Simulation summary

Task: estimate the DFT-PBE result for Ta3Os4SiB2 (#127).
Answer: ρ 16.78 g/cm^3, energy above the lowest-energy combination of other phases 164 meV atom⁻¹, cohesive energy (E_coh) 7.86 eV/atom and density of states at the Fermi level 0.52 per eV per atom

In the lab, Ag3PO4 (P-43n) shows a formation enthalpy of -1005 kJ/mol (298 K).
Task: estimate the DFT-r2SCAN result for Ag3PO4 (C2).
Answer: enthalpy of formation -1.2 eV/atom

Task: estimate the r2SCAN linear response result for TlPdF3 (#221) (transition: Néel).
Answer: Curie-Weiss temperature from linear response -985 K, magnon bandwidth from linear-response theory 356 meV and spin-wave velocity (linear response) 134.8 km s⁻¹

Task: estimate the r2SCAN+rVV10 result for Cr2SI2 (Fddd).
Answer: net magnetic moment μ 1.6 μB per atom

Task: estimate the r2SCANh result for SrY2S4 (#62).
Answer: volume 25 Å³ per atom

Q: What does DFT-r2SCAN give for KTa(BO3)2 (#166)?
A: The calculated E_gap is 3.4 eV.

Q: What does r2SCAN+U give for Rb2FeO3 (#12)?
A: The volume is 19 Å³ per atom.

Q: What does DFT-r2SCAN give for BeSi2P2 (#141)?
A: The ρ is 2.42 g/cm^3, the energy above the lowest-energy combination of other phases is 47 meV atom⁻¹ and the cohesive energy (E_coh) is 4.30 eV/atom.